compound; symmetry; theory; remark; result
Sn₂GaAlBa; I4̄m2; PBEsol; without LO-TO splitting; highest zone-center phonon frequency 219 cm⁻¹
RuInAgH₆; P312; mTASK; -; mean electron effective mass 0.55 electron masses